Compound	Space group	Functional	Result	expt.
HfPt	Pmma, #51	GGA-PBE	density 16.74 g/cm^3; formation energy ΔE_cp relative to the most competing phases 141 meV atom⁻¹; cohesive energy (E_coh) 6.95 eV atom⁻¹; density of states at the Fermi energy 0.87 per eV per atom	-
CuHgSeCl	Pbam, #55	r2SCAN+rVV10	density 6.73 g/cm^3; formation energy ΔE_cp relative to the most competing phases 10 meV atom⁻¹; cohesive energy (E_coh) 2.70 eV atom⁻¹	CuHgSeCl (orthorhombic): density = 6.67 g/cm³ (X-ray density from lattice parameters, X-ray diffraction)